formula; symmetry; case; functional; remark; result
TlSb2; P6/mmm, hexagonal; -; PBEsol; doubtful; average band velocity magnitude at EF 10.22 10⁵ m/s
TaMoIrRh; Pmmm, orthorhombic; keeping the WMoIrRh lattice; PBEsol; doubtful; average band velocity magnitude at EF 5.782 10⁵ m/s
Au2CuZn; P4/mmm; -; GAM; doubtful; average band velocity magnitude at EF 11.71 10⁵ m/s
AuCu3-type YSn3; Pm-3m, cubic; -; PBEsol; -; average band velocity magnitude at EF 7.197 10⁵ m/s
B2 IrAl; Pm-3m; -; HSE06; doubtful; average band velocity magnitude at EF 6.276 10⁵ m/s
HfTe; P63/mmc, hexagonal; -; HSE06; doubtful; average band velocity magnitude at EF 5.456 10⁵ m/s
Au2AgSn; R3m; -; BEEF-vdW; doubtful; average band velocity magnitude at EF 9.284 10⁵ m/s
triniobium aluminide; P4/mmm, tetragonal; -; r2SCAN; doubtful; average band velocity magnitude at EF 3.497 10⁵ m/s
CdI2-type palladium ditelluride; -; under +0.75% shear between [0001] and [1-100]; AM05; doubtful; average band velocity magnitude at EF 6.329 10⁵ m/s
ZrPd; P4/nmm, tetragonal; keeping the NbPd lattice; rev-vdW-DF2; doubtful; average band velocity magnitude at EF 3.579 10⁵ m/s
MgZnIn2; R-3m, rhombohedral; -; r2SCAN; doubtful; average band velocity magnitude at EF 12.08 10⁵ m/s
TaMnAl2; P4/mmm, tetragonal; -; LDA; doubtful; average band velocity magnitude at EF 3.209 10⁵ m/s
L12 TiRh3; -; (110) biaxial strain, ε = +2.4%; r2SCAN; -; "average band velocity magnitude at EF 3.994 10⁵ m/s; strain energy 23.34 meV/atom; average in-plane stress (σxx + σyy)/2 (tensile > 0) 11.15 GPa"
PtCu3; Pm-3m, cubic; (110) biaxial strain, ε = -2%; LDA; doubtful; average band velocity magnitude at EF 5.382 10⁵ m/s
AgCuAuSn; Pmmm, orthorhombic; -; vdW-DF2; doubtful; average band velocity magnitude at EF 11.53 10⁵ m/s
Ni2AuZn; I4/mmm, tetragonal; (001) biaxial strain, ε = -0.75%; PBEsol; -; "average band velocity magnitude at EF 2.983 10⁵ m/s; strain energy 0.527 meV/atom; average in-plane stress (σxx + σyy)/2 (tensile > 0) -0.722 GPa"
MnCoPtNi; Pmmm; -; TPSS; doubtful; average band velocity magnitude at EF 2.547 10⁵ m/s
MgIn; C2/m; -; r2SCAN; doubtful; average band velocity magnitude at EF 11.59 10⁵ m/s
AuPTe; Cm, monoclinic; uniaxial strain ∥ [010]: +2.4%; LDA; doubtful; average band velocity magnitude at EF 6.432 10⁵ m/s
Sr2CoGe; R3m; +1% uniaxial strain along [0001]; r2SCAN; doubtful; average band velocity magnitude at EF 2.992 10⁵ m/s
WTa; Cmme, orthorhombic; keeping the WMo lattice; PBEsol; doubtful; average band velocity magnitude at EF 6.280 10⁵ m/s
Ti3Sn; Pm-3m; +2.25% shear strain between [110] and [001]; r2SCAN; doubtful; average band velocity magnitude at EF 1.894 10⁵ m/s
GaSnBi2; Fm-3m; -; LAK; doubtful; average band velocity magnitude at EF 8.815 10⁵ m/s
bismuth phosphide; C2/m, monoclinic; at 0.5 GPa; r2SCAN; doubtful; average band velocity magnitude at EF 10.15 10⁵ m/s
Ba2IrAu; R3m, rhombohedral; (0001) biaxial strain, ε = +2.4%; LDA; -; "average band velocity magnitude at EF 2.109 10⁵ m/s; strain energy 14.00 meV/atom; average in-plane stress (σxx + σyy)/2 (tensile > 0) 2.600 GPa"
Ti3Mo; I4/mmm; -; r2SCAN; -; "average band velocity magnitude at EF 2.117 10⁵ m/s; relative total energy (Immm phase taken as zero) 122.0 meV/atom"
AuCu3-type PuAl3; -; -; PBEsol; not the ground state; average band velocity magnitude at EF 1.465 10⁵ m/s
Mo2GaC; P-6m2, hexagonal; -; AM05; -; average band velocity magnitude at EF 3.627 10⁵ m/s
Ag2NiAu; P4/mmm, tetragonal; at 1.5 GPa; HSE06; -; average band velocity magnitude at EF 7.152 10⁵ m/s
YbPd2Pt; P4/mmm; +1.6% biaxial strain in the (001) plane, other dimensions held; LDA+SOC; -; "average band velocity magnitude at EF 0.643 10⁵ m/s; strain energy 9.361 meV/atom; average in-plane stress (σxx + σyy)/2 (tensile > 0) 5.636 GPa"
VPt3; Pm-3m; -; WC; doubtful; average band velocity magnitude at EF 2.495 10⁵ m/s
TiGe; Cmmm, orthorhombic; keeping the TiSi lattice; MS2; doubtful; average band velocity magnitude at EF 4.525 10⁵ m/s